Compound	System	Method	Remark	log10(equilibrium coverage) of the molecularly adsorbed species at 250 °C, as a fraction of sites and with reactions neglected
amorphous SiO2 with 4.1 OH per nm²	tetrakis(tert-butoxo)hafnium adsorbed on a full inhibitor layer of trimethoxy(propyl)silane (bound by Si(nPr)(OMe)3 + H* → SiC5H13O2* + CH4O; 2.8 per nm²), 1.45 nm² cell, gas at 10 Pa	transition-state theory on HSE06-D3(BJ)//r2SCAN+rVV10	not checked against measurements; one patch of a glass that a learned potential made; the slab has a lower form; with estimated vibrations	-9.4